According to PBEsol+SOC, CoPt2 (Immm, orthorhombic) (↑↑↓↓ spin order) has a calculated electronic band gap of 0.0 eV.
According to rSCAN, CsPbI3 (Cmcm, orthorhombic) has a calculated electronic band gap of 2.7 eV.